Calculations on zirconium titanium carbide (Zr4TiC5) in I4/mmm with PET-OMat-S (machine-learned potential) yield a V/N of 12.6 A^3/atom. With r2SCAN+rVV10, we obtain for Co on the Ni site (Co_Ni) in GeNi2Pd2Si in P4mm (sublattice concentration 1/8) a substitutional energy of 0.37 eV. With LDA, we obtain for Ni on the Pt site (Ni_Pt) in yttrium platinum silicide (Y2PtSi3) in P6/mmm (sublattice concentration 1/4) a substitutional energy of 0.89 eV. Calculations on intermetallic FePtCu in Imm2 with GGA-PBEsol yield a bulk elastic modulus of 211 GPa. Calculations on neutral O at an interstitial site (O_i) in CrF5SZn in P1 (32-atom supercell, elemental reference states) with LDA (remark: doubtful: it includes the strain energy of another functional's geometry) yield a defect formation enthalpy ΔH_f of -2.30 eV. Calculations on N on the O site (N_O) (5-fold site) in sodium uranium oxide (Na2UO4) in Pbam (doped with 12.5% nitrogen) with HSE yield a computed E_gap (HOMO-LUMO) of 1.612 eV and a largest atomic spin magnetic moment of 0.513 μ_B. With HSE, we obtain for LiSr3TaO6 in R-3c a computed widest gap in the density of states around E_F of 5.422 eV and a computed E_gap (HOMO-LUMO) of 5.422 eV. Calculations on the (10-10) surface of Y2RuFe3 in P63/mmc (8.7 Å film) with r²SCAN (remark: doubtful) yield a work function φ of 2.92 eV. Calculations on Se on the Ti site (Se_Ti) in anatase O2Ti in I41/amd (sublattice concentration 1/10) with HSE yield a computed widest gap in the density of states around E_F of 3.283 eV and a computed E_gap (HOMO-LUMO) of 3.283 eV. As measured, undoped O2Ti (anatase, I41/amd) has a band gap of 3.28 eV (commercial powder, 9 m2/g). With r²SCAN, we obtain for D019 Co3Mo a near-Fermi-level density of states (DOS, window half-width ≈ 0.4 eV) of 0.712 states/eV per atom, a spin polarization around the Fermi energy of 8.23 % and a largest atomic spin magnetic moment of 0.671 μ_B. With HSE, we obtain for a neutral vanadium vacancy (Vac_V) (site 1 of 2) in magnesium vanadium hafnium oxide (MgV2HfO6) in R3 (40-atom supercell, elemental reference states) (remark: doubtful: it includes the strain energy of another functional's geometry) a defect formation enthalpy ΔH_f of 4.64 eV. With r2SCAN+D3(BJ)-ATM, we obtain for Ti on the Hf site (Ti_Hf) in copper bismuth hafnium sulfide (CuBiHfS4) in Imma (sublattice concentration 1/4) a substitutional energy of 0.97 eV. Calculations on W substituting for Mo in V5MoFe2 in I4/mmm (1 in 4) with MS-PBEl (remark: doubtful: it includes the strain energy of another functional's geometry) yield a substitutional energy of 0.15 eV. Calculations on Nb on the Si site (Nb_Si) in tetragonal S2Si in I-42d (sublattice concentration 1/8) with r²SCAN yield a computed E_gap (HOMO-LUMO) of 0.877 eV. With GGA-PBEsol, we obtain for La5AlSe8 in I-4 a lattice parameter a of 8.961 angstrom and a cell length c of 8.922 angstrom. With GGA-PBEsol, we obtain for Te on the Se site (Te_Se) (next to 3 Ba and 3 La) in barium lanthanum selenide (BaLa2Se3) in P-3m1 (sublattice concentration 1/12) a near-Fermi-level density of states (DOS, window half-width ≈ 0.4 eV) of 0.466 states/eV per atom. Calculations on nickel cobalt boride (NiCo3B2) in Fmm2 with MACE-MPA-0 (machine-learned potential) yield a V/N of 8.7 A^3/atom. Calculations on Mo on the Rh site (Mo_Rh) in intermetallic NbRh in P4/mmm (sublattice concentration 1/16) with GGA-PBEsol yield a lattice parameter a of 2.859 angstrom, a cell length c of 3.780 angstrom, an average bond length at the dopant site (12 nearest neighbors) of 2.848 angstrom and a relative change in mean atomic volume of 0.795 %. Calculations on a neutral Y interstitial in Y8Ge3PS4 in R-3m (32-atom cell, from the pure elements) with TM (remark: doubtful: it includes the strain energy of another functional's geometry) yield a defect formation enthalpy ΔH_f of 3.95 eV. Calculations on a neutral C vacancy (V_C) (next to 3 Si and 1 Sn) in C2Ge4Si5Sn in P1 (calculated in a cell of 24 atoms) with r²SCAN yield a near-Fermi-level density of states (DOS, window half-width ≈ 0.4 eV) of 0.182 states/eV per atom. Calculations on an intermetallic LaScPt2Zn(1 0 0) slab in I-4m2 (8.1 Å thick film) with rev-vdW-DF2 yield a near-Fermi-level density of states (DOS, window half-width ≈ 0.2 eV) of 0.790 states/eV per atom. With MS1, we obtain for In6Ga2Te3Se3S2 in Cm (remark: doubtful: it includes the strain energy of another functional's geometry) a ΔH_mix relative to In3GaSe3S (R3m) and In3GaTe3S (R3m) of 4.438 meV/atom. With HSE, we obtain for an intermetallic In5Sn2(0 0 1) slab in C2/m (7.4 Å thick film) a computed bandgap of 0.00 eV. With MACE-MPA-0 (machine-learned potential), we obtain for Au4InSnSb2 in I4/mmm (remark: without LO-TO splitting) a highest-frequency Γ mode without LO–TO splitting of 115 1/cm. With rVV10, we obtain for a (1 0 0)-oriented surface of uranium rhodium germanide (URh2Ge2) in P4/nmm (4.1 Å thick film) (remark: not the ground state) a net spin moment of 0.36 μB/atom. With HSE, we obtain for GdVO4 in I41/amd a largest atomic spin magnetic moment of 6.884 μ_B. With HSE, we obtain for a (11-20)-oriented surface of magnesium mercury zinc selenide (Mg2HgZn2Se5) in R3m (4.1 Å thick film) a mean NN distance of 2.415 angstrom, a vertical distance between the film's topmost and bottommost nuclei of 2.759 angstrom and a separation of the closest pair of atoms of 2.352 angstrom. Calculations on Ge on the Ga site (Ge_Ga) in MAX-phase CGaV2 (sublattice concentration 1/8) with r2SCAN+SOC yield a near-Fermi-level density of states (DOS, window half-width ≈ 0.4 eV) of 0.568 states/eV per atom. With HSE12s, we obtain for a neutral La vacancy (V_La) (14-fold site) in intermetallic Mg3La4 in Cmmm (calculated in a cell of 28 atoms) a near-Fermi-level density of states (DOS, window half-width ≈ 0.4 eV) of 1.094 states/eV per atom. With r²SCAN, we obtain for a (1 0 0)-oriented surface of cobalt gallium germanide (CoGaGe) in P4/nmm (7.8 Å thick film) a work function φ of 4.87 eV. With PET-OMat-S+D3(BJ) (machine-learned potential), we obtain for S3Se3TiZr2 in Cm (remark: without LO-TO splitting) a highest-frequency Γ mode without LO–TO splitting of 333 1/cm. With GGA-PBEsol, we obtain for Pt on the Mg site (Pt_Mg) in alpha-Mg3N2 (sublattice concentration 1/24) a substitutional energy of 3.67 eV.